Computed values

compound & space group & functional & calculated band gap [eV] \\
\hline
FePb2 & I4/mcm & PBEsol+SOC & 0.0 \\
MnAl$_2$S$_2$Se$_2$ & P1, No. 1 & evGW0@r2SCAN & 4.2 \\